Calculated properties

Within ωB97M-V/SMD//B3LYP-D4 with no outer waters, [ZrCl3(H2O)4]+ (solvent: water) (pentagonal-bipyramidal environment, total spin 0) is found to have an intrinsic atomic orbital charge on Zr of 1.46 e, a mean intrinsic atomic orbital charge per Cl ligand of -0.46 e, a mean intrinsic atomic orbital charge per water ligand of 0.23 e and an intrinsic atomic orbital charge on the most positive H of 0.453 e. Within ωB97M-V/SMD//B3LYP-D4 with no outer waters, [Zr(C6H5O7)(OH)(H2O)4](aq) (square antiprismatic, singlet, ligand bound by 1 alcohol O and 2 carboxyl O, protonated at carboxyl O; ligand, in any protonation state: citrate) is found to have an intrinsic atomic orbital charge on Zr of 1.71 e, an intrinsic atomic orbital charge on the citrate ligand of -1.88 e, a mean intrinsic atomic orbital charge per water ligand of 0.16 e, an intrinsic atomic orbital charge on the hydroxide ligand of -0.49 e and an intrinsic atomic orbital charge on the most positive H of 0.437 e. Within ωB97M-V/SMD//B3LYP-D4 with no outer waters, [Zr(C3H2O4)2(H2O)4](aq) (square antiprismatic, singlet, ligand bound by 4 carboxyl O; ligand, in any protonation state: malonate) is found to have an intrinsic atomic orbital charge on Zr of 1.76 e, a mean intrinsic atomic orbital charge per malonate ligand of -1.26 e, a mean intrinsic atomic orbital charge per water ligand of 0.19 e and an intrinsic atomic orbital charge on the most positive H of 0.441 e. Within ωB97M-V/SMD//B3LYP-D4 with no outer waters, the [ZrF7]³⁻ trianion in the aqueous phase (capped octahedral, singlet) is found to have an intrinsic atomic orbital charge on Zr of 1.86 e and a mean intrinsic atomic orbital charge per F ligand of -0.70 e. Within ωB97M-V/SMD//B3LYP-D4 with no outer waters, the [Zr(NH3)(OH)2(H2O)5]²⁺ complex in water (dodecahedral, S = 0) is found to have an intrinsic atomic orbital charge on Zr of 1.75 e, an intrinsic atomic orbital charge on the ammonia ligand of 0.25 e, a mean intrinsic atomic orbital charge per hydroxide ligand of -0.45 e, a mean intrinsic atomic orbital charge per water ligand of 0.18 e and an intrinsic atomic orbital charge on the most positive H of 0.444 e. [Zr(C2F3O2)(OH)3(H2O)2](aq) (distorted octahedral, singlet, ligand bound by 1 carboxyl O; ligand, in any protonation state: trifluoroacetate) was studied in ωB97M-V/SMD//B3LYP-D4 with no outer waters, where its intrinsic atomic orbital charge on Zr equals 1.73 e, its intrinsic atomic orbital charge on the trifluoroacetate ligand equals -0.67 e, its mean intrinsic atomic orbital charge per water ligand equals 0.15 e, its mean intrinsic atomic orbital charge per hydroxide ligand equals -0.45 e and its intrinsic atomic orbital charge on the most positive H equals 0.439 e. Within ωB97M-V/SMD//B3LYP-D4 with no outer waters, [Zr(C2O4)2(H2O)4](aq) (square antiprismatic, singlet, ligand bound by 4 carboxyl O; ligand, in any protonation state: oxalate) is found to have an intrinsic atomic orbital charge on Zr of 1.80 e, a mean intrinsic atomic orbital charge per oxalate ligand of -1.31 e, a mean intrinsic atomic orbital charge per water ligand of 0.21 e and an intrinsic atomic orbital charge on the most positive H of 0.444 e. Within ωB97M-V/SMD//B3LYP-D4 with no outer waters, aqueous [Zr(C3H4O3)(OH)2(H2O)3] (distorted pentagonal bipyramidal, singlet, ligand bound by 1 alcohol O and 1 carboxyl O; ligand, in any protonation state: L-lactate) is found to have an intrinsic atomic orbital charge on Zr of 1.70 e, an intrinsic atomic orbital charge on the L-lactate ligand of -1.19 e, a mean intrinsic atomic orbital charge per water ligand of 0.16 e, a mean intrinsic atomic orbital charge per hydroxide ligand of -0.50 e and an intrinsic atomic orbital charge on the most positive H of 0.440 e. Within ωB97M-V/SMD//B3LYP-D4 with no outer waters, the [Zr(OH)2(H2O)6]²⁺ complex in water (dodecahedral, S = 0) is found to have an intrinsic atomic orbital charge on Zr of 1.77 e, a mean intrinsic atomic orbital charge per water ligand of 0.18 e, a mean intrinsic atomic orbital charge per hydroxide ligand of -0.44 e and an intrinsic atomic orbital charge on the most positive H of 0.444 e. [Zr(OH)4(H2O)2](aq) (S = 0 state in a distorted octahedral environment) was studied in ωB97M-V/SMD//B3LYP-D4 with no outer waters, where its intrinsic atomic orbital charge on Zr equals 1.71 e, its mean intrinsic atomic orbital charge per water ligand equals 0.15 e, its mean intrinsic atomic orbital charge per hydroxide ligand equals -0.51 e and its intrinsic atomic orbital charge on the most positive H equals 0.434 e. [Zr(CHO2)(OH)3(H2O)2](aq) (distorted octahedral, singlet, ligand bound by 1 carboxyl O; ligand, in any protonation state: formate) was studied in ωB97M-V/SMD//B3LYP-D4 with no outer waters, where its intrinsic atomic orbital charge on Zr equals 1.72 e, its intrinsic atomic orbital charge on the CHO2 ligand equals -0.61 e, its mean intrinsic atomic orbital charge per water ligand equals 0.13 e, its mean intrinsic atomic orbital charge per hydroxide ligand equals -0.46 e and its intrinsic atomic orbital charge on the most positive H equals 0.437 e.